First-principles data

an isolated pair of neutral As and Sb atoms, lowest electronic state found, relative to the separate atoms / scalar-relativistic LDA (remark: not checked against measurements) / interaction potential at an internuclear distance of 0.3 Å 10049.8 eV / interaction potential at an internuclear distance of 0.35 Å 6791.0 eV / interaction potential at an internuclear distance of 0.4 Å 4798.2 eV / interaction potential at an internuclear distance of 0.45 Å 3379.4 eV / interaction potential at an internuclear distance of 0.5 Å 2426.9 eV / interaction potential at an internuclear distance of 0.6 Å 1358.6 eV
Ca + Cd system (two neutral atoms in free space), lowest electronic state found, relative to the separate atoms / scalar-relativistic PBE0 (remark: not checked against measurements) / interaction potential at an internuclear distance of 3.25 Å -0.016 eV
H/Si0.5Ge0.5(100)-(2×1) with two H per dimer, one on each atom, surface Ge atom (bonded to H and 2 Ge, and to C of the adsorbate; 0.1 Å above the adsorbate-free surface's top heavy atom) beside reacted CO (inserted into a surface Ge-Si bond), coverage 0.82 per nm² / PBEsol ΔSCF on r2SCAN+rVV10 geometries (remark: one random arrangement of the alloy; a 3p hole stands in for the 3d one; other products may be lower) / Ge 3d5/2 XPS binding energy referred to the vacuum level of the surface before adsorption and calibrated to a single measured peak 33.88 eV / Ge 3d5/2 CLS relative to the substrate component 0.19 eV
aqueous GeH(GeH3)2-H + OH⁻ reaction (Ge–H scission in a cluster model of Ge), 1 further explicit water, etchant at 1 mol/L, direct path with no adduct / r2SCAN-D4/SMD//B3LYP-D4 (remark: this method missed its lab check; no saddle was found, so a constrained structure stands in for it; with so few waters the separated reactants lie too high, so the etchant seems too reactive) / G(TS1) − G(separated reactants) for Ge-O formation and Ge-H cleavage at 25 °C 98.1 kJ mol⁻¹
Mo (space group Im-3m), W migration by the vacancy mechanism, path: the lowest for long-range travel, on Mo's site, paired with a vacancy of Mo / RPBE / diffusion barrier 1.49 eV
monoclinic InPt2Sr2 (space group C2/c, no. 15), r2SCAN structure, axes b < c < a / r2SCAN + Boltzmann transport with a constant relaxation time (remark: this method missed its lab check on Hall coefficients for a constant mean free path; a component's sign depends on the scattering that is assumed) / orientationally averaged weak-field ordinary Hall coefficient at 295 K -10.2 ×10⁻¹⁰ m³/C
S substituting for Si at the metastable form of the coincidence interface of Si-terminated NiSi2(111) with N-terminated TiN(111), one solute atom per 0.88 nm², matched at 7:12 surface cells, rotated by 10.9°, TiN strained by -2.8% and -2.8% / RPBE (remark: the same calculation in r2SCAN missed its lab check; an idealized interface, with no sites tried inside the TiN; the clean interface may be only metastable; the conductor would break within itself first; the fracture surfaces are metastable) / Δ(2γ_int) per solute atom in the Rice-Wang model, solute on the NiSi2 fracture surface (negative = embrittling) -1.68 eV
gas-phase dissociative electron attachment e⁻ + NEtMe2 → CH2NMe2 + CH3⁻, parent molecule: ethyldimethylamine / PBE0-D3(BJ)//ωB97X-D3(BJ) (remark: not checked against measurements) / thermochemical threshold at 0 K 3.36 eV
MoCl4 adsorbed on Si-terminated Mo3Si(110) / detailed balance with unit sticking on optB88-vdW//rev-vdW-DF2 (remark: the same calculation in rev-vdW-DF2 missed its lab check on binding energies) / log10 k_des (s⁻¹) at 200 °C -14.7 / log10 k_des (s⁻¹) at 300 °C -9.0 / log10 k_des (s⁻¹) at 400 °C -4.9
α-cristobalite SiO2(101) with 4.9 single silanols per nm², Si atom (in SiH2; bonded to 2 H, and to O and Si of the surface) of reacted SiH2 (turned into H3OSi (with OH from the slab, on Si)), coverage 0.61 per nm² / r2SCAN+rVV10 (remark: other products may be lower) / minimum Si–H bond length 1.48 angstrom / largest bond length d(Si–H) 1.49 angstrom / Si–O bond length to the surface 1.66 angstrom / adsorbate–surface Si–Si bond length 2.35 angstrom / perpendicular height above the outermost heavy atom of the adsorbate-free substrate 0.5 angstrom
c-C(CHCH3)CHCHCHCH on IrAl(110) with mixed Al/Ir termination / r2SCAN+rVV10//rev-vdW-DF2 (remark: the same calculation in rev-vdW-DF2 missed its lab check) / surface binding energy of the adsorbate, E_b (negative if bound) -2.81 eV / formation energy relative to CH4(g) and H2(g) 6.53 eV
the gas-phase dissociative electron attachment e⁻ + InMe2Br → InMe2⁻ + Br / PBE0-D3(BJ)//ωB97X-D3(BJ) (remark: not checked against measurements) / thermochemical threshold at 0 K 2.63 eV
monoclinic indium gallium zinc oxide (InGaZnO4) (space group P2/m, no. 10), cobalt-on-gallium substitution, Ga and Zn ordered in rows, charge +1, spin 3/2, about Cs symmetry, nucleus: Co with 5 O at 1.84 to 1.96 Å, part of the defect and with the most spin / DD-PBE0 on HSE06 geometries (remark: the ground state is unsure) / local spin population from Voronoi analysis 2.522 electrons
oxidative addition MoCl4(g) + SiH4(g) → MoH(SiH3)Cl4(g) / ωB97M-V//ωB97X-D3(BJ) (remark: this method missed its lab check on activation energies; part of the path wasn't followed, so the barrier may be higher) / ΔH‡ (298 K, singlet, vs. separated reactants) 135.7 kJ mol⁻¹
initially clean TiN(100) after adsorption of 5.6 O atoms per nm², reaction O(g) → O(surface), 0.71 nm² cell / RPBE//r2SCAN+rVV10 (remark: not checked against measurements; a rebuilt layer, which a real surface needn't reach) / mean energy of reaction for building up this coverage from zero -5.82 eV
gaseous NbCl5⁺, doublet, cation of: niobium pentachloride / ωB97X-D3(BJ) / zero-point vibrational energy (ZPVE) 0.191 eV / maximum harmonic vibrational wavenumber 516 1/cm
cubic wolfram (W) (space group Im-3m, no. 229), randomly distributed substitutional P on W sites, 3.0 per 100 lattice sites, atoms at rest, averaged over directions / LDA + Kubo-Greenwood on PBEsol geometries (remark: not checked against measurements; spin-orbit coupling, which is left out, would probably raise it) / ρ_res 28.6 micro-ohm cm / residual resistivity per unit defect concentration 9.5 μΩ cm per % of sites
diamond-cubic Ge (space group Fd-3m), Ga on Ge's site next to a vacancy of Ge, net spin 0 μB at charge -1 and 1 μB at charge -2 / HSE (remark: the spin is unsure; depends on the cell's size; such values missed their lab check) / 0 K emission peak width (FWHM) for capture of a CBM electron by the -1 charge state 0.06 eV / luminescence band width at 0 K for capture of a hole by the defect with charge -2 0.03 eV
gaseous NiCl(OH), name: chloro(hydroxo)nickel / ωB97X-D3(BJ) / zero-point vibrational energy (ZPVE) 0.364 eV
I adsorbed on clean Cu(110), coverage 8.4 nm⁻², reaction HI(g) → I(surface) + 1/2 H2(g), 0.72 nm² cell / RPBE//r2SCAN+rVV10 (remark: r2SCAN+rVV10 missed its lab check; a rebuilt layer, which a real surface needn't reach) / mean energy of reaction for building up this coverage from zero -0.80 eV
CoSi2(111) without adsorbates, its outer trilayer consisting of one Co plane between two Si planes, Cl atom (in Cl3Mo; bonded to Mo, and to Si of the surface; one of 3 alike) of reacted MoCl5 (split into Cl3Mo (on Co and Si), Cl (on Co and Si) and Cl (on Si)), coverage 0.91 per nm² / RPBE ΔSCF on r2SCAN+rVV10 geometries (remark: not checked against measurements; other products may be lower) / Cl 2p3/2 BE shift (after adding the work function of the surface without adsorbates, reference: Cl attached to H in HCl vapor) -3.78 eV
elementary step CH3NC(CH3)(O)NCH3* + O* → CH3NC(CH3)(O)NCH2* + OH* on Co(0001) / RPBE//rev-vdW-DF2 / ΔE‡ from the separately adsorbed reactants 1.38 eV
additional antimony atom in the amorphous Si3N4 matrix, charge +2, Fermi level at mid-gap, mean over cells' lowest sites / r2SCAN+rVV10 on r2SCAN geometries (remark: not checked against measurements; a learned potential made the glass; the guest binds to a flaw of the glass in some cells) / insertion energy relative to bulk Sb 4.00 eV / solution energy (atomic Sb reference) 1.21 eV
interstitial O in amorphous In-Ga-Zn-O with an In:Ga:Zn atomic ratio of 2:3:1, at a site where it rests at charge 0 as a peroxide ion, with O bonded to Ga at 1.97 Å, In at 2.33 Å, In at 2.58 Å, and O bonded to In at 2.29 Å, In at 2.43 Å, Fermi level at the conduction band minimum, against ½O2 / DD-PBE0 (remark: a learned potential made the glass; not checked against measurements, and a related check on crystals missed; one site in one model) / E_f (q = 0) 1.08 eV / E_f (q = -2) -2.33 eV